{"compound": "Au3Mg4As", "space_group": "R-3m", "system": "Cd replacing Au (14-fold site), 1 of 12 replaced", "method": "r2SCAN", "density of states within about 0.4 eV of the Fermi level [states/eV per atom]": 0.260}
{"compound": "Ga3AlS2Se4", "space_group": "P1", "method": "HSE06", "remark": "doubtful: it includes the strain energy of another functional's geometry", "energy of mixing from Ga2SSe2 and Al2SSe2 in the Imm2 structure [meV/atom]": 1.313}